Computed values

hexagonal Sc3Ru3Ge2Si (space group P-62m), neutral Sc_{Ru} center, 27-atom host supercell, chemical potentials taken from the elemental phases | DFT (PBEsol) | ΔEf 1.29 eV
orthorhombic GaNbO4 (gallium niobate) (space group Pnc2) | DFT (PBEsol) | GH 69.08 GPa | aggregate Young's modulus Y (VRH) 184.9 GPa | Hill-averaged Poisson ratio 0.338 | longitudinal wave velocity of the polycrystalline aggregate 6.914 km/s | speed of sound (shear waves, polycrystal) 3.420 km/s
NiAl2, (100) film, about 8 Å thick ({100} on the underlying tetragonal axes), with In for the outermost Al | optB88-vdW (remark: doubtful) | electronic DOS in a window of about ±0.2 eV centered on the Fermi energy 0.366 states/eV per atom
cubic Ti6Ru7Al16 (space group Fm-3m), neutral Al_{Ti} center, 29 atoms/cell | r2SCAN meta-GGA | electronic DOS in a window of about ±0.4 eV centered on the Fermi energy 0.467 states/eV per atom